Calculated properties

r²SCAN predicts that tetragonal Zr2Cu has an average DOS within approximately ±0.2 eV of the Fermi level of 0.563 states/eV per atom and an average Fermi velocity of 4.065 10⁵ m/s.

BEEF-vdW gives a film with its surfaces parallel to the (100) planes of Cr5Mn (roughly 13 Å in thickness, a {100} face of the cubic parent, outermost chromium substituted with molybdenum) an average DOS within approximately ±0.2 eV of the Fermi level of 0.950 states/eV per atom.

PBEsol gives Rh3Al(100) (space group I4/mmm, #139) (7.6 Å thin film) an average DOS within approximately ±0.2 eV of the Fermi level of 1.109 states/eV per atom.

HSE06 gives Ta3Mo(110) (space group Fm-3m, #225) (9.2 Å thin film) an average DOS within approximately ±0.2 eV of the Fermi level of 0.721 states/eV per atom.

LDA predicts that Sc2NiAg(110) (space group P4/mmm, #123) (9.0 Å thin film) has an average DOS within approximately ±0.2 eV of the Fermi level of 0.907 states/eV per atom.

PBEsol predicts that AuCuSn3(100) (space group P-1, #2) (7.7 Å thin film) (remark: doubtful) has an average DOS within approximately ±0.2 eV of the Fermi level of 0.365 states/eV per atom.

r²SCAN gives Mg3ZnAl(100) (space group C2/m, #12) (10.4 Å thin film) an average DOS within approximately ±0.2 eV of the Fermi level of 0.311 states/eV per atom.

PBEsol gives Y2Ni3 (space group Cmce, #64) an average DOS within approximately ±0.2 eV of the Fermi level of 0.725 states/eV per atom.